r2SCAN+rVV10 gives LiNaTe (Pnma, No. 62) a mean on site force constant (Na) of 27 N/m, a mean on site force constant (Li) of 36 N/m and a mean on site force constant (Te) of 63 N/m.
r2SCAN and r2SCAN+rVV10 gives KF·2H2O (Pmc2_1, No. 26) (remark: signs depend on the cell's orientation) an ions' part of the Pockels coefficient (r23) of 0.67 pm/V, an ions' part of the Pockels coefficient (r42) of 0.44 pm/V, an ions' part of the Pockels coefficient (r33) of -0.17 pm/V, an ions' part of the Pockels coefficient (r51) of -0.13 pm/V and an ions' part of the Pockels coefficient (r13) of -0.04 pm/V.
r2SCAN meta-GGA gives CuHoS2 (Pnma, No. 62) (300 K) a lattice thermal conductivity (a) of 2.0 W/(m K), a lattice thermal conductivity (b) of 2.6 W/(m K) and a lattice thermal conductivity (c) of 1.8 W/(m K).
r2SCAN+SOC predicts that p-type conduction in tetragonal thallium monosulfide (I4/mcm, No. 140) (remark: The undoped crystal's own electrons and holes change the coefficient by 10 μV/K or more up to 10¹⁸ per cm³ at 600 K and up to 10¹⁹ at 900 K, and the second set's often at heavier doping and lower temperature too. Those values, of which some even have their sign reversed, hang on the gap, and on giving electrons and holes the same relaxation time. r2SCAN usually makes a gap too narrow. HSE06 gives these bands a gap of 1.04 eV) has a Seebeck coefficient at 900 K (doping 1e+18 per cm³) of -17 μV/K, a Seebeck coefficient at 900 K (doping 1e+19 per cm³) of 315 μV/K, a Seebeck coefficient at 900 K (doping 1e+20 per cm³) of 179 μV/K and a Seebeck coefficient at 900 K (doping 1e+21 per cm³) of 55 μV/K.
r2SCAN and r2SCAN+rVV10 predicts that hafnium molybdate (HfMo2O8) (P-31c, No. 163) (remark: has imaginary modes) has a highest polar longitudinal frequency of 1028 cm-1.
r2SCAN+SOC gives kesterite CZGS (I-4, No. 82) (remark: The undoped crystal's own electrons and holes change the coefficient by 10 μV/K or more up to 10¹⁸ per cm³ at 900 K, and the second set's often at heavier doping and lower temperature too. Those values hang on the gap, and on giving electrons and holes the same relaxation time. r2SCAN usually makes a gap too narrow. HSE06 gives these bands a gap of 1.91 eV) a undoped conductivity over relaxation time (600 K) of 0.00027 ×10¹⁸ per Ω m s and a undoped conductivity over relaxation time (900 K) of 0.015 ×10¹⁸ per Ω m s.
r2SCAN+SOC gives mobile electrons in struvite-type KMgAsO4·6H2O a Seebeck coefficient at 900 K (doping 1e+18 per cm³) of -554 μV/K, a Seebeck coefficient at 900 K (doping 1e+19 per cm³) of -357 μV/K and a Seebeck coefficient at 900 K (doping 1e+20 per cm³) of -173 μV/K.
PBEsol+U gives WMoO4 (Cmmm) an electronic permittivity of 7.59, an ionic permittivity of 15.2, a refractive index of 2.76, a birefringence of 0.768, a reflectance below the gap of 0.219 and an electronic polarisability of 11.5 Å³ per formula unit.
r2SCAN+rVV10 and r2SCAN predicts that Cu4HfTe4 (I-42m, No. 121) has a strongest infrared line of 217 cm-1, a strongest infrared line's intensity of 151 km/mol, a total infrared intensity of 276 km/mol and a highest polar longitudinal frequency of 221 cm-1.
r2SCAN meta-GGA predicts that magnesium sulphide (MgS) (R3m, No. 160) (300 K) has a frequency below which heat is carried (50%) of 96 cm-1 and a frequency below which heat is carried (90%) of 180 cm-1.
r2SCAN+U gives CoF6SrZn (P-31c, No. 163) a percent change of axes for 1 percent of volume (a) of 0.22 and a percent change of axes for 1 percent of volume (c) of 0.55.
r2SCAN meta-GGA predicts that CdO2Zn (P3m1, No. 156) has an electron Frohlich coupling of 0.394, an electron polaron binding of 23 meV, an electron polaron mass of 0.12 m_e, a hole Frohlich coupling of 1.40, a hole polaron binding of 84 meV and a mean longitudinal polar phonon of 59 meV.
r2SCAN meta-GGA predicts that ScSbO4 (Cmmm) (at 600 K) has a lattice thermal conductivity of 15 W/(m K), an isotopically pure lattice thermal conductivity of 15 W/(m K), a lattice thermal conductivity in 100 nm grains of 11 W/(m K), a lattice thermal diffusivity of 4.8 mm²/s, an isochoric heat capacity of 3.20 MJ/(m³ K) and a heat capacity weighted anharmonic linewidth percent of frequency of 2.2.
r2SCAN meta-GGA predicts that CaCuLaSi3 (Fmmm, No. 69) has a phonon energy below which half of the resistivity at 77 K lies of 18 meV.
r2SCAN meta-GGA gives CuO8S2Zn (P2_1/c, No. 14) (300 K) a cubic forces at classical thermal displacements percent of harmonic of 13, a four phonon percent of heat carrying phonons scattering of 15 and a tunnelling percent of conductivity of 16.
r2SCAN+SOC gives electrons in Zr3Pd4Bi4 (I-42m) (remark: The undoped crystal's own electrons and holes change the coefficient by 10 μV/K or more up to 10¹⁸ per cm³ at 600 K and up to 10¹⁹ at 900 K, and the second set's often at heavier doping and lower temperature too. Those values hang on the gap, and on giving electrons and holes the same relaxation time. HSE06 gives these bands a gap of 0.54 eV) a highest power factor over relaxation time (with a coefficient of at least 100 microvolt per K, 300 K) of 2.5 ×10¹⁰ W/(m K² s).